Computed values

GGA-PBEsol gives rhombohedral TiTaCo3Al3 in R-3m a volume per atom of 13 Å³ per atom. r²SCAN gives tetragonal Pt2Si in I4/mmm (-1% isotropic strain within the (001) plane) a density of electronic states g(E) within roughly 0.2 eV on either side of the Fermi level of 0.228 states/eV per atom, a Fermi velocity averaged over the Fermi surface of 11.57 10⁵ m/s, an energy relative to the unstrained structure of 3.422 meV/atom and an average in-plane stress (tensile positive) of -3.659 GPa.